formula, symmetry, system, method, remark, result
lithium triniobate, P2_1/c, electrons in the conduction band, r²SCAN with spin–orbit coupling, "The electrons are so heavy that they may hop rather than move in bands, which the calculation assumes", highest power factor over relaxation time (600 K) 9.3 ×10¹⁰ W/(m K² s); highest power factor over relaxation time (900 K) 9.7 ×10¹⁰ W/(m K² s)
La4P2Se, R-3m, -, r²SCAN+rVV10, -, magnetic moment 0.00 μB per atom
amorphous Al0.7Si0.3N1.1 on GaN, -, -, DFT (r2SCAN), a learned potential made the glass, insulator density 2.950 g/cm³; insulator's optical permittivity 4.165
F6IrLiNi, P4_2nm, 193Ir Mössbauer resonance, DFT (r2SCAN), -, quadrupole splitting (Ir) 1.09 mm/s; field gradient Vzz (Ir) 6.70 ×10²¹ V/m²; field gradient's asymmetry (Ir) 0.59
GeSiTi2Y2, P4mm, -, DFT (r2SCAN), -, field gradient Vzz (Ti) -0.65 ×10²¹ V/m²; field gradient's asymmetry (Ti) 0.84; quadrupole coupling size (Ti) 3.89 MHz; highest NQR line (Ti) 0.770 MHz; field gradient Vzz (Ge) 1.96 ×10²¹ V/m²; field gradient's asymmetry (Ge) 0.00
Cu3HfPt4, I4/mmm, -, DFT (r2SCAN), -, field gradient Vzz (Hf) -13.8 ×10²¹ V/m²; quadrupole coupling size (Hf) 1125 MHz; highest NQR line (Hf) 241 MHz; field gradient Vzz (Pt) 17.1 ×10²¹ V/m²; field gradient's asymmetry (Pt) 0.21
IrF3(10-11) with a Mo5Si3(100) overlayer, -, -, r²SCAN+rVV10, this method failed a lab check: work of separation, work of separation 3.28 J/m²
open-framework Si (Si24), Cmcm, "interstitial Li, in the growth that favours it most", r²SCAN with HSE06 band edges, -, formation energy with Fermi level in mid gap 0.07 eV
LaTa3O9, C2/m, "W on Ta's site, site 4i at 0.25 0 0.73, in the growth that favours it most", r²SCAN with HSE06 band edges, further charges may be stable, formation energy with Fermi level in mid gap -1.06 eV
rhombohedral lanthanum aluminium oxide, -, Sr_La–Sr_La, PBE0, -, binding energy (positive if they attract) (Sr_La(-1) + Sr_La(-1) → Sr_La–Sr_La(-2)) -0.12 eV
Ba4AgAuO6, Cmcm, "interstitial Au, in the growth that favours it most", r²SCAN with HSE06 band edges, further charges may be stable, formation energy with Fermi level at valence band top (charge +1) 1.34 eV
AuInS2, I-42m, -, r²SCAN+rVV10, -, field gradient Vzz (Au) -54.6 ×10²¹ V/m²; field gradient's asymmetry (Au) 0.49; quadrupole coupling size (Au) 722 MHz; highest NQR line (Au) 375 MHz
Ca3O6Ta, R-3, -, hybrid DFT (HSE06), -, theoretical band gap 0.15 eV
AsCuO3, R-3, -, HSE06 with spin–orbit coupling, "The holes are so heavy that they may hop rather than move in bands, which the calculation assumes", "undoped conductivity over relaxation time (a, 900 K) 0.26 ×10¹⁸ per Ω m s; undoped conductivity over relaxation time (c, 600 K) 0.0088 ×10¹⁸ per Ω m s"
B-Nb2O5, C2/c, "S on O's site, site 8f at 0.11 0.45 0.97", r²SCAN with HSE06 band edges, further charges may be stable, transition level above valence band (+4/0) 2.57 eV; transition level below conduction band (+4/0) 1.50 eV
titanite-type AlCaFO4Si, -, Ti_Al, r²SCAN with HSE06 band edges, -, transition level below conduction band (-1/-2) 0.14 eV